Simulation summary

Crystal, System, Functional, Remark, "log10 of the net rate per site in s⁻¹ at 150 °C, ignoring competing reactions", "log10 of the net rate per site in s⁻¹ at 250 °C, ignoring competing reactions", "log10 of the net rate per site in s⁻¹ at 350 °C, ignoring competing reactions", "log10 of the net rate per site in s⁻¹ at 450 °C, ignoring competing reactions"
"methylated amorphous SiO2 (a model of SiOCH), with 2.8 Si-CH3 and 1.4 OH per nm²", "reaction OH* + EtSH → SEt* + H2O (EtSH = ethanethiol), 1.45 nm² cell, gas at 10 Pa", transition-state theory on HSE06-D3(BJ)//r2SCAN+rVV10, r2SCAN+rVV10 missed its lab check on sticking probabilities; one patch of a glass that a learned potential made; the slab may have a lower form; with estimated vibrations, -12.6, -10.3, -8.7, -7.5